[hybrid DFT (HSE06)] β-silicon carbide, O in an interstitial position, charge state q = 0 (remark: from a small supercell, whose images affect the defect strongly; rough, as an atom is too loosely held to be harmonic): k_stretch(O–C) for the nearest C = 31.0 eV/Å², k_stretch(O–Si) for the nearest Si = 30.7 eV/Å², k_stretch(O–Si) for the 2nd closest Si atom to O = -0.9 eV/Å², bond-stretching force constant between oxygen and each of its 2nd to 3rd closest carbon atoms = 5.4 eV/Å²
[PBE0-D3(BJ)//ωB97X-D3(BJ)] the gas-phase dissociative electron attachment e⁻ + GeH3(NCO) → GeH2(NCO)⁻ + H (remark: not checked against measurements): thermochemical onset at 0 K = 1.06 eV
[r2SCAN on r2SCAN+rVV10 geometries] substitutional W_Zr defect at the (010) 180° domain wall of Pca2_1 ZrO2, locally Pbca wall with tetragonal-mode reversal but no polar-layer shift, moving with O going through the metal plane, one q = +2 defect per 54 Å² of wall, located at (0, 0, 0) in the non-polar parent cell (remark: not checked against measurements): pristine-wall migration barrier for the same area of wall = 0.688 eV
[ωB97M-V//ωB97X-D3(BJ)] LuOCl⁺ → O⁺ + LuCl in the gas phase (remark: not checked against measurements): energy of dissociation at 0 K = 10.54 eV